ωB97M-V/SMD//B3LYP-D4 with no outer waters run on dication [Ni(C2H8N2)(H2O)4]²⁺ in water, octahedral, triplet, ligand bound by 2 amine N; ligand, in any protonation state: ethylenediamine finished: partial charge on Ni from IAO population analysis = 1.35 e, intrinsic atomic orbital charge on the ethylenediamine ligand = 0.29 e, average intrinsic atomic orbital (IAO) charge per coordinated water molecule = 0.09 e, intrinsic atomic orbital (IAO) charge of the most positive hydrogen = 0.432 e, unpaired spin population on the Ni atom = 1.74
ωB97M-V/SMD//B3LYP-D4 with no outer waters run on [Ni(C6H4O2)(OH)(H2O)3]⁻(aq), octahedral, triplet, ligand bound by 2 phenolic O; ligand, in any protonation state: catecholate finished: partial charge on Ni from IAO population analysis = 1.36 e, intrinsic atomic orbital charge on the catecholate ligand = -1.71 e, average intrinsic atomic orbital (IAO) charge per coordinated water molecule = 0.03 e, IAO charge on the hydroxide ligand = -0.75 e, intrinsic atomic orbital (IAO) charge of the most positive hydrogen = 0.427 e, unpaired spin population on the Ni atom = 1.76
ωB97M-V/SMD//B3LYP-D4 with no outer waters run on aqueous species Ni(H2PO4)(H2O)5⁺, octahedral, triplet, ligand bound by 1 phosphoryl O, protonated at phosphoryl O ×2; ligand, in any protonation state: phosphate finished: partial charge on Ni from IAO population analysis = 1.40 e, partial charge of the coordinated H2PO4 group in the intrinsic atomic orbital basis = -0.77 e, average intrinsic atomic orbital (IAO) charge per coordinated water molecule = 0.07 e, intrinsic atomic orbital (IAO) charge of the most positive hydrogen = 0.438 e, unpaired spin population on the Ni atom = 1.78